DFT results

Crystal  Symmetry  Case  Method  Remark  Result
rhombohedral Eu$_2$Zn$_{15}$Ge$_2$  R$\bar{3}$m  -  PBE+U  -  maximum local spin moment 6.710 μ_B
monoclinic In$_2$SiGeO$_7$  Cm  uniaxially strained by +0.8% along [001]  DFT (PBEsol)  -  maximum distance from O to its first-shell neighbors 1.762 Å; average strain perpendicular to the loading direction -0.278 %
orthorhombic Ga$_5$AlP$_6$  C222  ε$_{biax}$ = -2.4% in the (001) plane  PBEsol+D3(BJ)  -  direction-averaged hole mass m$_h$ (harmonic mean) 0.238 m0; energy difference ΔE with respect to the unstrained lattice 10.58 meV per atom; average in-plane normal stress (+ tensile, − compressive) -3.559 GPa
Bi$_3$GaSe$_3$Te$_3$  -  2D sheet  r2SCAN meta-GGA  doubtful  ionisation energy 5.7 eV
NbWSe4  -  sheet, +1.5% biaxial strain in its plane  r2SCAN meta-GGA  -  theoretical energy gap 0.0 eV
PbTl$_2$GeTe$_2$  -  2D sheet, uniaxial ε = -2.4% along the shortest lattice translation  DFT (PBE)  doubtful  electronic DOS in a window of about ±0.2 eV centered on the Fermi energy 0.034 states/eV per atom
rhombohedral CaMgOS  R3m  -  DFT (PBE)  -  formation energy -2.2 eV per atom
tetragonal SrPbTi$_2$O$_6$  P4/mmm  uniaxially strained by -2% along [001]  DFT (PBE)  -  energy difference ΔE with respect to the unstrained lattice 4.014 meV per atom; uniaxial stress (tension positive) -5.261 GPa
rhombohedral TaTiCSi  R3m  -  DFT (PBE)  -  formation energy -0.6 eV per atom
tetragonal LaYAl$_2$O$_6$  P4/mmm  uniaxially strained by -1.6% along [001]  SevenNet-l3i5 (machine-learned potential)  -  volume 11 Å³/atom
rhombohedral BiFe$_2$AlO$_6$  R3  ε$_{biax}$ = -1.6% in the (0001) plane  DFT (PBE)  -  direction-averaged hole mass m$_h$ (harmonic mean) 1.702 m0; maximum local spin moment 3.496 μ_B; energy difference ΔE with respect to the unstrained lattice 5.803 meV per atom; average in-plane normal stress (+ tensile, − compressive) -4.888 GPa
rhombohedral Co$_2$AgCu$_2$  R$\bar{3}$m  under biaxial strain of +2.4% in the (0001) plane, other dimensions fixed  DFT (PBE)  -  mean NN distance 2.544 Å; minimum distance from Cu to its nearest neighbors 2.584 Å; maximum distance from Cu to its first-shell neighbors 2.819 Å